| formula | symmetry | theory | result |
|---|---|---|---|
| MgHgZn₂Te₄ | P-4m2 | r²SCAN+D4 | CBM effective mass 0.10 m0 |
| LiAgO | Cmmm | hybrid DFT (HSE06) | mean atomic volume 12.2 Å³/atom |